First-principles data

transition-state theory on optB88-vdW//r2SCAN+rVV10 gives the reaction [C11H19O2]* + Hf(NMe2)4 → NMe2* + [C11H19O2]Hf(NMe2)3* (Hf(NMe2)4 = tetrakis(dimethylamido)hafnium) at a full inhibitor layer of 2,2,6,6-tetramethyl-3,5-heptanedione (enol) (bound by Hthd → C11H19O2* + ½ H2; 1.9 per nm²) on clean Ru(0001) (in-plane cell area 1.57 nm², pressure of the gas 10 Pa) (remark: not checked against measurements; from a constrained structure, not a true saddle; with estimated vibrations) a log10 of the rate constant of the reaction from the adsorbed state in s⁻¹ (250 °C) of -24.6. transition-state theory on optB88-vdW//r2SCAN+rVV10 gives the reaction [C5H7O2]* + Hf(MeCp)2Me2 → Me* + [C5H7O2]Hf(MeCp)2Me (Hf(MeCp)2Me2 = dimethylbis(methylcyclopentadienyl)hafnium) at a full inhibitor layer of acetylacetone (enol) (bound by Hacac + NH2* → C5H7O2* + NH3; 3.4 per nm²), less one molecule per cell, on amorphous Si3N4 with 4.3 NH2 and 4.3 NH per nm² (1.16 nm² cell, gas at 10 Pa) (remark: not checked against measurements; from a constrained structure, not a true saddle; its edge-sharing tetrahedra may be unusually reactive; one patch of a glass that a learned potential made; the slab has a lower form; with estimated vibrations) a log10 of the rate constant of the reaction from the adsorbed state in s⁻¹ (250 °C) of -28.0. transition-state theory on ωB97M-V//r2SCAN+rVV10 predicts that the reaction O-[C3H9Si]* + InCp → O-In* + [C3H9Si]C5H5 (InCp = (cyclopentadienyl)indium) at a full inhibitor layer of (dimethylamino)trimethylsilane (bound by SiMe3(NMe2) + H* → SiC3H9* + C2H7N; 2.8 per nm²), less one molecule per cell, on a-SiO<sub>2</sub> with a surface OH coverage of 4.1 per nm² (in-plane cell area 1.45 nm², pressure of the gas 10 Pa) (remark: not checked against measurements; one patch of a glass that a learned potential made; the slab has a lower form; with estimated vibrations) has a log10 of the rate constant of the reaction from the adsorbed state in s⁻¹ (250 °C) of -12.7. transition-state theory on optB88-vdW//r2SCAN+rVV10 gives the reaction O-H* + HfCp2Cl2 → O-Hf(C5H5)2Cl* + HCl (HfCp2Cl2 = dichlorobis(cyclopentadienyl)hafnium) at a full inhibitor layer of acetylacetone (enol) (bound by Hacac + OH* → C5H7O2* + H2O; 3.3 per nm²), less one molecule per cell, on a-HfO<sub>2</sub> with a surface OH coverage of 6.7 per nm² (in-plane cell area 1.19 nm², pressure of the gas 10 Pa) (remark: not checked against measurements; a higher saddle may lie on the way; from a constrained structure, not a true saddle; one patch of a glass that a learned potential made; the true top may be higher; with estimated vibrations) a log10 of the rate constant of the reaction from the adsorbed state in s⁻¹ (250 °C) of -15.9. transition-state theory on HSE06-D3(BJ)//r2SCAN+rVV10 gives the reaction O-H* + HfCl4 → O-HfCl3* + HCl at a full inhibitor layer of butylphosphonic acid (bound by BuPO3H2 + OH* → PC4H10O3* + H2O; 5.4 per nm²) on a-Al<sub>2</sub>O<sub>3</sub> with a surface OH coverage of 7.2 per nm² (in-plane cell area 1.11 nm², pressure of the gas 10 Pa) (remark: not checked against measurements; from a constrained structure, not a true saddle; one patch of a glass that a learned potential made; the reference layer relaxed to a lower form; the slab has a lower form; with estimated vibrations) a log10 of the rate constant of the reaction from the adsorbed state in s⁻¹ (250 °C) of -50.1. transition-state theory on optB88-vdW//r2SCAN+rVV10 gives the reaction Ta(NMe2)5 → Ta(NMe2)4* + NMe2* (Ta(NMe2)5 = pentakis(dimethylamido)tantalum) at a full inhibitor layer of butanethiol (bound by BuSH → C4H9S* + ½ H2; 6.1 per nm²), less one molecule per cell, on bare Cu(111) (1.48 nm² cell, gas at 10 Pa) (remark: not checked against measurements; a surface atom is drawn up, over an unknown barrier; an unconfirmed saddle; with estimated vibrations) a log10 of the rate constant of the reaction from the adsorbed state in s⁻¹ (250 °C) of -8.9. transition-state theory on optB88-vdW//r2SCAN+rVV10 predicts that the reaction O-[C3H9Si]* + Hf(NMe2)4 → O-Hf(NMe2)3* + [C3H9Si]NMe2 (Hf(NMe2)4 = tetrakis(dimethylamido)hafnium) at a full inhibitor layer of (dimethylamino)trimethylsilane (bound by SiMe3(NMe2) + H* → SiC3H9* + C2H7N; 2.7 per nm²), less one molecule per cell, on model native oxide of Mo: a-MoO<sub>3</sub>, 4.1 OH nm⁻² (in-plane cell area 1.46 nm², pressure of the gas 10 Pa) (remark: not checked against measurements; from a constrained structure, not a true saddle; its electronic state is in doubt; may be too low, as electrons probably enter the slab's coarsely sampled conduction band; one patch of a glass that a learned potential made; with estimated vibrations) has a log10 of the rate constant of the reaction from the adsorbed state in s⁻¹ (250 °C) of -16.3. transition-state theory on rev-vdW-DF2//r2SCAN+rVV10 gives the reaction AlCl3 → AlCl2* + Cl* at a full inhibitor layer of aniline (bound by aniline → C6H6N* + ½ H2; 2.0 per nm²), less one molecule per cell, on clean W(110) (in-plane cell area 1.48 nm², pressure of the gas 10 Pa) (remark: not checked against measurements; with estimated vibrations) a log10 of the rate constant of the reaction from the adsorbed state in s⁻¹ (250 °C) of 12.6.